Simulation summary

(010) Al₃PAs₂ surface (space group Cc, No. 9), 17.9 Å thin film / GGA-PBE (remark: doubtful: it includes the strain energy of another functional's geometry) / surface energy 0.8 J/m²
bcc Fe (space group Im-3m), (111) surface, 6.4 Å film / optB88-vdW / work function 3.9 eV [experiment: work function 4.81 eV (bcc, single crystal, (111) face, photoemission)]
InSb (indium antimonide) (space group Imm2, No. 44), (100) surface, 16.8 Å thin film / SevenNet-0 (machine-learned potential) / surface energy 0.2 J/m²
Zn₄ZrP₂As₂ (space group P4/mmm, No. 123) / LDA / density of states within about 0.4 eV of the Fermi level 0.181 states/eV per atom / shear modulus (Hill average) 38.59 GPa / Young's modulus (Hill average) 101.5 GPa / elastic constant C11 153.2 GPa / elastic constant C12 53.40 GPa / elastic constant C13 56.42 GPa
SrAg₂, (110)-cut slab, approximately 8 Å thick, with Zn on the outermost Ag sites / GGA-PBEsol / work function 3.2 eV
Heusler ScAu₂In / GGA-PBEsol / density of states within about 0.2 eV of the Fermi level 0.445 states/eV per atom / mean Fermi velocity 7.265 10⁵ m/s
(100) TiNbGe₂Si₂ surface (space group C2, No. 5), 6.4 Å thin film / GGA-PBEsol / mean distance to the nearest neighbour 2.579 Å / distance between the film's outermost nuclei 4.450 Å / shortest distance between two atoms 2.504 Å
LiBiSeTe (space group Pmn2₁, No. 31) / optB88-vdW / calculated smallest direct gap 1.008 eV
Bi₂Te₃ (bismuth telluride) (space group R-3m, No. 166), isolated sheet, number of layers: 1 / LDA / ionization potential 5.6 eV [experiment: Bi2Te3 (R-3m): ionisation energy 5.3 eV (photoemission threshold)]
ordered W₀.₅Mo₀.₅Te₂ (space group C2/m, No. 12) / r²SCAN (remark: doubtful: it includes the strain energy of another functional's geometry) / energy of formation -0.2 eV per atom
NiAl (nickel monoaluminide) (space group R-3m, No. 166), (10-10) surface, 7.0 Å thin film / GGA-PBE / density of states within about 0.2 eV of the Fermi level 0.526 states/eV per atom
Ni3Sn (space group P63/mmc) / GGA-PBEsol (remark: doubtful: it includes the strain energy of another functional's geometry) / energy of formation -0.2 eV per atom [experiment: formation enthalpy -99.6 kJ/mol (LT, 298 K, nominal composition Ni0.74Sn0.26, tin solution calorimetry)]
Pd₆Te₅Se (space group R32, No. 155) / AM05 (remark: doubtful: it includes the strain energy of another functional's geometry) / energy of formation -0.4 eV per atom
NiIr3Ge2Si2 (space group Fmm2) / SevenNet-0 (machine-learned potential) / shear modulus (Hill average) 34.65 GPa / Young's modulus (Hill average) 97.86 GPa / highest zone-centre vibration of the computed cell 286.5 cm⁻¹ / Poisson's ratio (Hill average) 0.412 / longitudinal speed of sound in a polycrystal 4.367 km/s / transverse speed of sound in a polycrystal 1.688 km/s
Ta₂NbC₃ (space group I4/mmm, No. 139), neutral carbon self-interstitial, 30-atom supercell, referenced to the pure elements / revPBE (remark: doubtful: it includes the strain energy of another functional's geometry) / defect formation energy 5.5 eV
Hf₃Si₃N₈ (space group R3, No. 146), carbon atom occupying a nitrogen lattice site (next to 2 Si), 1 of 16 replaced / GGA-PBEsol / calculated widest gap near the Fermi level 1.495 eV / calculated gap between filled and empty levels 0.310 eV
PtPdSe₄ (space group P2₁/c, No. 14), neutral palladium antisite on the platinum site, 24-atom supercell, referenced to the pure elements / GGA-PBEsol / defect formation energy -0.1 eV
ordered AlAs₀.₇₅P₀.₂₅ (space group P-43m, No. 215) / HSE06@PBE / calculated band gap 2.0 eV
(110) B2 cobalt aluminide surface, 10.1 Å thin film / GGA-PBE / mean distance to the nearest neighbour 2.439 Å / distance between the film's outermost nuclei 8.276 Å / shortest distance between two atoms 2.399 Å
ScTaFe (space group Fmmm, No. 69) / GGA-PBEsol / density of states within about 0.2 eV of the Fermi level 1.085 states/eV per atom
NaCrSe₂ (space group R-3m, No. 166) / TPSS / largest spin moment on one atom 3.047 μB [experiment: ordered moment 2.3 μB (for Cr, neutron diffraction)]
ZrN (zirconium nitride) (space group P6₃/mmc, No. 194) / GGA-PBEsol / density of states within about 0.4 eV of the Fermi level 0.290 states/eV per atom
CeSn3, (111) film, about 8 Å thick, with Y for the outermost Ce / GGA-PBE / work function 3.9 eV
Ti2W3 (space group C2/m), (100) surface, 12.9 Å film / GGA-PBE / density of states within about 0.2 eV of the Fermi level 1.178 states/eV per atom